Computed values

formula, symmetry, case, functional, remark, net spin moment of the cell [μB], largest spin moment on one atom [μB]
O4SiW, "I-4m2, No. 119", "Al_W defect, 1/4 substitution", DFT-PBEsol, -, 1, 0.634
Hf3S5Se, "P3m1, No. 156", "Ta_Hf defect (site 3 of 3), 1/12 substitution", DFT-PBEsol, doubtful, 0.081, 0.046
Al2O6SiZn, "P-3m1, No. 164", "V_Zn[0] defect, 40-site supercell", PBE+D3(BJ), -, 1.997, 0.219
B3 BeSe, -, "Li_i[0] defect, 32-site supercell", DFT-PBEsol, doubtful, 0.395, 0.007